Simulation summary

SnSiO4 (I-4) by MS2 (remark: doubtful: it includes the strain energy of another functional's geometry) → ΔE_f -2.02 eV per atom
V3PdCu3In (P4mm) by PET-MAD-S 1.6 (machine-learned potential) → ΔE_f 0.02 eV per atom
SrPd2BiP (I4mm) by PET-OMat-S (machine-learned potential) → ΔE_f -0.64 eV per atom
PtCrSTe (R3m) by vdW-DF-cx (remark: doubtful: it includes the strain energy of another functional's geometry) → ΔE_f -0.09 eV per atom